Calculated properties

[LDA] AgSnSb (space group P3m1): density of states within about 0.4 eV of the Fermi level = 0.457 states/eV per atom
[r2SCAN-L] Sc2SbS (space group R-3m), O at the S position, 1 out of 7: density of states within about 0.4 eV of the Fermi level = 0.462 states/eV per atom
[vdW-DF3-opt1] Cr3Si-type Mo3Sn, Na at the Sn position, 1 out of 8: density of states within about 0.4 eV of the Fermi level = 0.574 states/eV per atom
[HSE06] Ni4Co2AuIn3 (space group Pm): density of states within about 0.4 eV of the Fermi level = 0.343 states/eV per atom, spin polarisation near the Fermi level = -15.09 %, largest spin moment on one atom = 2.238 μB
[PBEsol] RhPt3Al4 (space group R3): density of states within about 0.4 eV of the Fermi level = 0.413 states/eV per atom
[HSE06] BaRu2AsP (space group I4mm): density of states within about 0.4 eV of the Fermi level = 0.246 states/eV per atom
[r2SCAN] SrNi4SbAs2 (space group P4/mmm), neutral interstitial Sr, 32-atom simulation cell: density of states within about 0.4 eV of the Fermi level = 0.785 states/eV per atom
[LDA] TiNbW2N4 (space group Pmm2), neutral vacant W site (site 2 of 2), 32-atom simulation cell: density of states within about 0.4 eV of the Fermi level = 0.264 states/eV per atom
[r2SCAN] AuAg12Sn6 (space group R-3), neutral interstitial Ag, 38-atom simulation cell: density of states within about 0.4 eV of the Fermi level = 0.278 states/eV per atom
[AM05] TaW2MoP4 (space group P3m1), Bi at the W position (site 1 of 2), 1 out of 8: density of states within about 0.4 eV of the Fermi level = 0.403 states/eV per atom
[mBEEF] Ca3Pd9B2Sn (space group P-3m1), Cd at the Ca position (12-fold site), 1 out of 6: density of states within about 0.4 eV of the Fermi level = 0.324 states/eV per atom
[r2SCAN] V2Cu5Ni (space group P-4m2): density of states within about 0.4 eV of the Fermi level = 0.741 states/eV per atom
[HSEsol] Cu6NbWTe8 (space group P-4m2): density of states within about 0.4 eV of the Fermi level = 0.433 states/eV per atom
[r2SCAN] Zr5Pb3Te (space group P63/mcm), neutral vacant Zr site (8-fold site), 36-atom simulation cell: density of states within about 0.4 eV of the Fermi level = 0.557 states/eV per atom
[PBEsol] SnGe11Si4 (space group P1), neutral vacant Ge site (site 7 of 11), 32-atom simulation cell: density of states within about 0.4 eV of the Fermi level = 0.177 states/eV per atom
[LDA] rhombohedral perovskite LaCuO3: density of states within about 0.4 eV of the Fermi level = 0.274 states/eV per atom
[r2SCAN+SOC] NbMoSn2S8 (space group Pmm2), Ti at the Sn position (site 2 of 2), 1 out of 4: density of states within about 0.4 eV of the Fermi level = 0.413 states/eV per atom
[HSE12s] Y8BTe4S3 (space group R-3m), C at the S position, 1 out of 6: density of states within about 0.4 eV of the Fermi level = 0.286 states/eV per atom
[vdW-DF2] RhIn5 (space group Pmma), neutral N interstitial, 24-atom cell: density of states within about 0.4 eV of the Fermi level = 0.389 states/eV per atom
[PBEsol] Nb3In (space group Pm-3n): density of states within about 0.4 eV of the Fermi level = 1.325 states/eV per atom
[rVV10] ZrMo3S5Te3 (space group P3m1): density of states within about 0.4 eV of the Fermi level = 0.298 states/eV per atom, spin polarisation near the Fermi level = 9.82 %, largest spin moment on one atom = 0.175 μB
[HISS] Sr2Mg3GaSn4 (space group P-4m2), neutral Ga-on-Sn antisite (site 2 of 3), 30-atom simulation cell (remark: doubtful): density of states within about 0.4 eV of the Fermi level = 0.222 states/eV per atom
[optB88-vdW] Sr2Pd3InSn4 (space group P-4m2), neutral Pd-on-Sn antisite (site 3 of 3), 30-atom simulation cell: density of states within about 0.4 eV of the Fermi level = 0.474 states/eV per atom
[LDA] Y3Ru3Ga8 (space group C2/m), Sc at the Y position (16-fold site), 1 out of 6: density of states within about 0.4 eV of the Fermi level = 0.542 states/eV per atom
[PBEsol] Nb2W5C7 (space group P-6m2): density of states within about 0.4 eV of the Fermi level = 0.349 states/eV per atom
[HSE06] Ti3Co2Au3 (space group P-62m), Cd at the Au position, 1 out of 9: density of states within about 0.4 eV of the Fermi level = 0.394 states/eV per atom
[SOGGA] Ni3AuO (space group Pm-3m): density of states within about 0.4 eV of the Fermi level = 1.441 states/eV per atom
[LDA] Zr2NbCN2 (space group P-3m1), Si at the C position, 25% Si-doped: density of states within about 0.4 eV of the Fermi level = 0.349 states/eV per atom
[HSE12] CrV2WN4 (space group P-6m2): density of states within about 0.4 eV of the Fermi level = 0.350 states/eV per atom
[PBEsol] Zr5Te4 (space group I4/m), Y at the Zr position (12-fold site), 1 out of 15: density of states within about 0.4 eV of the Fermi level = 0.703 states/eV per atom
[r2SCAN+rVV10] V2Mn3CoSi2 (space group R3m), Ni at the Co position, 1 out of 4: density of states within about 0.4 eV of the Fermi level = 0.469 states/eV per atom
[HSE06] Zr3Co2Zn (space group P4/mmm), neutral Zn vacancy, 24-atom cell (remark: doubtful: the cells may be in different spin or electronic states, so their differences needn't come from the stated change): density of states within about 0.4 eV of the Fermi level = 0.519 states/eV per atom, net spin moment of the cell = 7.414 μB